Computed values

Calculations on PbSc$_2$O$_2$ (I4/mmm) with r2SCAN meta-GGA yield a bulk elastic modulus of 75 GPa.
With r2SCAN+rVV10, we obtain for Bi$_2$IrTe$_5$ (I4/mmm) a formation energy of 0.00 eV atom⁻¹.
With r2SCAN+U, we obtain for BaSr$_3$Bi$_2$Fe$_2$O$_{12}$ (P1) a bulk elastic modulus of 144 GPa.
With r2SCAN meta-GGA, we obtain for Co$_5$Al$_6$ (Immm) an atomic volume of 12.2 A^3/atom.
With r2SCAN meta-GGA, we obtain for a TiTa$_2$ON$_4$(001) slab (Pmma) a VBM depth below vacuum of 6.04 eV.
Calculations on AlNbIrTe$_5$ (C2/m) with r2SCAN+rVV10 yield a largest atom-resolved magnetic moment of 0.71 μ_B, a J$_s$ of 0.00 T, a modulus of the electron spin polarization P(E$_F$) of 0.00 % and an energy advantage of parallel spin alignment over the best alternative arrangement of -9 meV per magnetic atom.
With r2SCAN meta-GGA, we obtain for ScGaO$_2$ (P2$_1$/c) an atomic volume of 13.1 A^3/atom.
With r2SCAN+rVV10, we obtain for Al3BiTe6 (P622) a formation energy of -0.41 eV atom⁻¹.